Simulation summary

Within r²SCAN+rVV10 with HSE06 band edges, rhombohedral BaGeF$_6$(11$\bar{2}$0) grown on tetragonal AlGaAs$_2$(100) [zincblende (110)] is found to have a valence band offset ΔE$_v$ (positive if lower in AlGaAs$_2$) of -6.26 eV and a conduction band offset ΔE$_c$ (positive if lower in AlGaAs$_2$) of 0.55 eV. Within r²SCAN, crystalline W$_3$MoC$_4$/a-Al$_2$O$_3$, interfacial oxygen 4.5 nm⁻² (remark: a learned potential made the glass) is found to have an electrode work function (WF) after interface cleavage of 6.084 eV. Within HSE, molybdenum replacing titanium at the interface of TiC(111) with 4H-SiC(000$\bar{1}$) (3.05×10¹⁴ per cm²) (remark: an idealized interface; the same calculation in r2SCAN failed its lab check on Si and Ge) is found to have a segregation energy from bulk TiC of 0.05 eV and a ΔΦ$_{Bn}$ (doped − undoped) of 0.23 eV. cubic SrHg(100)/hexagonal MnAs(10$\bar{1}$0) was studied in r²SCAN+rVV10, where its work per unit area to separate the interface into two free surfaces equals 1.60 J m⁻², its shortest film–substrate distance equals 2.88 Å and its work function difference (SrHg minus MnAs) equals -1.90 eV. TaV$_2$ on AlN(0001) was studied in r²SCAN with HSE06 band edges (remark: this method failed its lab check), where its electron Schottky barrier equals 2.82 eV and its hole Schottky barrier equals 2.78 eV. monoclinic TiS$_3$(001) grown on monoclinic ScNbO$_4$(010) was studied in r²SCAN+rVV10 with HSE06 band edges, where its valence band offset ΔE$_v$ (positive if lower in ScNbO$_4$) equals 1.91 eV and its conduction band offset ΔE$_c$ (positive if lower in ScNbO$_4$) equals -2.14 eV. tetragonal NdSF(001) grown on rhombohedral ZnPdF$_6$(11$\bar{2}$0) was studied in r²SCAN+rVV10 with HSE06 band edges (remark: 4f levels left out), where its valence band offset ΔE$_v$ (positive if lower in ZnPdF$_6$) equals 2.76 eV and its conduction band offset ΔE$_c$ (positive if lower in ZnPdF$_6$) equals 0.91 eV. the VNi$_2$Te$_2$ bilayer was studied in r²SCAN+rVV10 (remark: this method failed a lab check: work of separation), where its energy per unit area required to separate the layers equals 0.394 J m⁻². Within r²SCAN+rVV10, Fd-3m ZrW2(111) on R3m MoS2(0001) is found to have a shortest film–substrate distance of 2.46 Å and an interfacial dipole of -1.56 eV. tetragonal YSi$_2$(103)/rhombohedral SrCN$_2$(01$\bar{1}$2) was studied in r²SCAN+rVV10, where its shortest film–substrate distance equals 1.98 Å and its interfacial dipole equals 1.55 eV. Within HSE06+SOC, the Mg$_{0.375}$Hg$_{0.625}$S–ZnSe heterointerface grown on GaAs(001) is found to have a conduction band offset ΔE$_c$ (positive if lower in Mg0.375Hg0.625S) of 1.090 eV, a valence band offset ΔE$_v$ (positive if lower in ZnSe) of -0.305 eV, a computed band gap E$_g$ of Mg0.375Hg0.625S of 1.533 eV and a computed band gap E$_g$ of ZnSe of 2.318 eV. Cr(110) in contact with MgAl$_2$O$_4$(001) was studied in r²SCAN+rVV10, where its interfacial separation equals 2.20 Å. Within r²SCAN with hybrid band edges, a film of a-Ta$_{0.7}$Y$_{0.3}$O$_{2.2}$ on 4H-SiC (remark: a learned potential made the glass; this method failed a lab check: barrier for electrons) is found to have a conduction band discontinuity (barrier for electrons) of 0.321 eV. Within r²SCAN+rVV10, Ag(111) on Sc-ended ScB2(11−21) (aluminium diboride structure) is found to have a reversible work per unit area to separate the interface into two free surfaces of 1.79 J m⁻², an adhesion energy W$_{ad}$ (capped at twice the metal's surface energy) of 1.79 J m⁻², a Young's contact angle of 63 deg and an interfacial separation of 1.97 Å. Within r²SCAN+rVV10 with HSE06 band edges, tetragonal Sr$_4$As$_2$O(001) grown on tetragonal Si$_3$Ge(110) [diamond structure (100)] is found to have a valence band offset ΔE$_v$ (positive if lower in Si$_3$Ge) of -0.23 eV and a conduction band offset ΔE$_c$ (positive if lower in Si$_3$Ge) of 0.69 eV. I41md NbP(103) on Pnnm FeAs2(010) was studied in r²SCAN+rVV10, where its shortest film–substrate distance equals 2.29 Å and its interfacial dipole equals 0.03 eV.